| compound | space group | method | remark | result |
|---|---|---|---|---|
| C2 K2 O6 Sr1 | R-3m, #166 | r²SCAN | - | density 2.889 g/cm³; mean distance to the nearest neighbour 1.689 Å; lattice constant a 5.471 Å; lattice constant c 19.01 Å; mean distance from the Sr site to its 6 nearest neighbours 2.469 Å |
| Ag-Cu-Al compound AgCuAl2 | R3m, #160 | PET-OMAD-S (machine-learned potential) | without LO-TO splitting | highest zone-center phonon 315 cm-1 |